1. hafnium monocarbide (HfC) (Fm-3m), Zr diffusing by the vacancy mechanism, substituting for Hf, as a complex with a vacant Hf site: PBEsol on r2SCAN geometries (remark: the same calculation in r2SCAN missed its lab check; a lower path may be missing) extrinsic diffusion activation energy (fixed vacancy concentration) 4.82 eV